Formula & Space group & System & Method & Result \\
\hline
cubic YK$_2$O$_6$I & #225 & (001) plane strained biaxially by +3%, remaining dimensions unchanged & r²SCAN+rVV10 & total energy per atom referenced to zero strain 22.03 meV atom⁻¹; mean in-plane stress (negative in compression) 8.416 GPa \\
orthorhombic SiSn & #44 & uniaxial [001] strain of -4.5%, laterally clamped & GFN1-xTB (tight binding) & total energy per atom referenced to zero strain 15.63 meV atom⁻¹; σ$_{uniaxial}$ (tensile > 0) -3.910 GPa \\
beta-Si$_3$N$_4$ & - & shear strain of +3.38% between the [0001] and [11$\bar{2}$0] directions & vdW-DF3-opt2 & total energy per atom referenced to zero strain 3.650 meV atom⁻¹; τ 3.267 GPa \\
tetragonal Co$_2$MnMg & #123 & -1.5% (001) biaxial strain & PET-OMat-S (machine-learned potential) & total energy per atom referenced to zero strain 4.283 meV atom⁻¹; mean in-plane stress (negative in compression) -3.485 GPa \\
cubic SnS$_2$ & #227 & uniaxial [001] strain of -3.6%, laterally clamped & CHGNet 0.3.0 (machine-learned potential) & total energy per atom referenced to zero strain 3.056 meV atom⁻¹; σ$_{uniaxial}$ (tensile > 0) -1.149 GPa \\
monoclinic WMgO$_4$ & - & +2% (001) biaxial strain & SCAN+rVV10 & total energy per atom referenced to zero strain 6.755 meV atom⁻¹; mean in-plane stress (negative in compression) 5.081 GPa \\
monoclinic ZnLiRbS$_2$ & #15 & +1.5% (100) biaxial strain & DFT (PBEsol) & total energy per atom referenced to zero strain 1.803 meV atom⁻¹; mean in-plane stress (negative in compression) 0.873 GPa \\
β-HfMo2O8 & C2/c & +3% uniaxial strain along [100] & PET-OMat-S (machine-learned potential) & total energy per atom referenced to zero strain 2.758 meV atom⁻¹; σ$_{uniaxial}$ (tensile > 0) 2.344 GPa \\
orthorhombic Al$_2$In$_2$NP$_3$ & #25 & -3% uniaxial deformation along [010] & PET-OMAD-S (machine-learned potential) & total energy per atom referenced to zero strain 6.827 meV atom⁻¹; σ$_{uniaxial}$ (tensile > 0) -3.747 GPa \\
monoclinic Tl$_3$YAc$_2$Te$_6$ & #12 & +1% (010) biaxial strain & MACE-MPA-0 (machine-learned potential) & total energy per atom referenced to zero strain 1.308 meV atom⁻¹; mean in-plane stress (negative in compression) 0.531 GPa \\
c-BP & - & -2.4% (111) biaxial strain & PBEsol+D3(BJ) & total energy per atom referenced to zero strain 21.06 meV atom⁻¹; mean in-plane stress (negative in compression) -12.45 GPa \\
orthorhombic tridymite (SiO$_2$) & #20 & -1% (001) biaxial strain & non-SCC DFTB (tight binding) & total energy per atom referenced to zero strain 0.627 meV atom⁻¹; mean in-plane stress (negative in compression) -0.720 GPa \\
orthorhombic Ga$_3$InAs$_4$ & #25 & -0.5% (010) biaxial strain & DFT (PBEsol) & total energy per atom referenced to zero strain 0.509 meV atom⁻¹; mean in-plane stress (negative in compression) -0.686 GPa \\
tetragonal Ru$_2$NbTi & #123 & shear strain of +1.2% between the [100] and [001] directions & PET-OMAD-S (machine-learned potential) & total energy per atom referenced to zero strain 0.518 meV atom⁻¹; τ 0.932 GPa \\
tetragonal GaPO$_4$ & #82 & +1.5% uniaxial deformation along [110] & DFT-LDA & total energy per atom referenced to zero strain 0.253 meV atom⁻¹; σ$_{uniaxial}$ (tensile > 0) 0.441 GPa \\
MgO & P3m1 & +1.2% shear strain between [1-100] and [11-20] & rigid-ion Morse (force field) & total energy per atom referenced to zero strain 0.145 meV atom⁻¹; τ 0.318 GPa \\
Ruddlesden-Popper ZrBa$_2$O$_4$ & #139 & uniaxial [100] strain of +2%, laterally clamped & r2SCAN meta-GGA & total energy per atom referenced to zero strain 4.159 meV atom⁻¹; σ$_{uniaxial}$ (tensile > 0) 4.151 GPa \\
B1 CaO & - & +0.8% (111) biaxial strain & r²SCAN+D3(BJ)-ATM & total energy per atom referenced to zero strain 1.356 meV atom⁻¹; mean in-plane stress (negative in compression) 1.972 GPa \\
orthorhombic Ga$_6$InP$_7$ & #44 & (001) plane strained biaxially by +2.4%, remaining dimensions unchanged & DFT (PBEsol) & total energy per atom referenced to zero strain 13.12 meV atom⁻¹; mean in-plane stress (negative in compression) 3.996 GPa \\
tetragonal AlScN$_2$ & #141 & (110) plane strained biaxially by -4.5%, remaining dimensions unchanged & r²SCAN+rVV10 & total energy per atom referenced to zero strain 89.61 meV atom⁻¹; mean in-plane stress (negative in compression) -35.04 GPa \\
trigonal Ga$_3$InP$_4$ & #156 & -3.6% (10$\bar{1}$0) biaxial strain & GFN1-xTB (tight binding) & total energy per atom referenced to zero strain 28.50 meV atom⁻¹; mean in-plane stress (negative in compression) -5.651 GPa \\
rhombohedral Zn$_2$Hg$_2$CdSe$_5$ & #160 & +1.2% (0001) biaxial strain & r2SCAN meta-GGA & total energy per atom referenced to zero strain 2.115 meV atom⁻¹; mean in-plane stress (negative in compression) 1.053 GPa \\
trigonal ZnBa$_2$F$_6$ & #164 & uniaxial [0001] strain of +1.5%, laterally clamped & DFT-LDA & total energy per atom referenced to zero strain 1.510 meV atom⁻¹; σ$_{uniaxial}$ (tensile > 0) 2.354 GPa \\
rhombohedral MgSrSe$_2$ & #166 & (0001) plane strained biaxially by +1.5%, remaining dimensions unchanged & DFT-LDA & total energy per atom referenced to zero strain 4.239 meV atom⁻¹; mean in-plane stress (negative in compression) 1.893 GPa \\